Calculated properties

At the transition-state theory on r2SCAN+rVV10 level, the reaction Si-O + HBr → Si-Br + H-O of one molecule with one Si-O bond in porous methylated silica glass (SiCOH) containing two CH3 groups per three Si (modeled by Si$_{27}$C$_{18}$O$_{45}$H$_{54}$) (at one 1.62 Å bond picked as typical, with the attacked Si bonded to 4 O, and the leaving O to 2 Si at an angle of 141° to the bond) (remark: not checked against measurements; the glass is a bond-switching model; rough, as the saddle's unstable mode wasn't resolved; no tunnelling or back reaction) shows a log10 of the prefactor in s⁻¹ (including the zero-point term, 25 °C) of 10.5, a log10 of the rate constant in s⁻¹ (once the molecule is beside the bond, 400 °C) of -0.2, a log10 of the rate per bond in s⁻¹ (in equilibrium with the gas at 1 bar, 400 °C) of -4.9, a log10 of the prefactor in s⁻¹ (including the zero-point term, 400 °C) of 11.2, a log10 of the rate constant in s⁻¹ (once the molecule is beside the bond, 900 °C) of 4.9 and a log10 of the rate per bond in s⁻¹ (in equilibrium with the gas at 1 bar, 900 °C) of -0.6.

According to transition-state theory on r2SCAN+rVV10, the reaction Si-C + HCl → Si-Cl + H-C of one molecule with one Si-C bond in amorphous SiCN:H dielectric whose H atomic fraction is 39% (represented by Si$_{36}$N$_{22}$C$_{28}$H$_{54}$) (at one 1.89 Å bond picked for a low transition state and for a low product, with the attacked Si bonded to 1 H, 1 N and 2 C, and the leaving C to 1 H and 3 Si at angles of 90°, 110° and 146° to the bond) (remark: not checked against measurements; the glass is a bond-switching model; the highest of 2 saddles; no tunnelling or back reaction) has a log10 of the prefactor in s⁻¹ (including the zero-point term, 900 °C) of 11.8.

At the transition-state theory on r2SCAN+rVV10 level, the reaction Si-O + H2 → Si-H + H-O of one molecule with one Si-O bond in BPSG (Si$_{28}$B$_6$P$_4$O$_{75}$ model, Si:B:P = 14:3:2) (at one 1.62 Å bond picked as typical, with the attacked Si bonded to 4 O, and the leaving O to 2 Si at an angle of 143° to the bond) (remark: not checked against measurements; the glass is a bond-switching model; a higher saddle may lie on the way; no tunnelling or back reaction) shows a log10 of the prefactor in s⁻¹ (including the zero-point term, 25 °C) of 11.4, a log10 of the rate constant in s⁻¹ (once the molecule is beside the bond, 400 °C) of -8.8, a log10 of the rate per bond in s⁻¹ (in equilibrium with the gas at 1 bar, 400 °C) of -14.4, a log10 of the prefactor in s⁻¹ (including the zero-point term, 400 °C) of 11.4, a log10 of the rate constant in s⁻¹ (once the molecule is beside the bond, 900 °C) of -0.3 and a log10 of the rate per bond in s⁻¹ (in equilibrium with the gas at 1 bar, 900 °C) of -5.5.

At the transition-state theory on r2SCAN+rVV10 level, the reaction Si-Si + H2 → Si-H + H-Si of one molecule with one Si-Si bond in amorphous Si$_{40}$C$_{44}$H$_{60}$ (SiC:H, [H] = 42 at.%) (at one 2.4 Å bond picked for a low transition state, with the attacked Si bonded to 3 C and 1 Si, and the leaving Si to 3 C and 1 Si at angles of 96°, 101° and 118° to the bond) (remark: not checked against measurements; the glass is a bond-switching model; other bonds change too; the highest of 2 saddles; no tunnelling or back reaction) shows a log10 of the prefactor in s⁻¹ (including the zero-point term, 900 °C) of 9.5.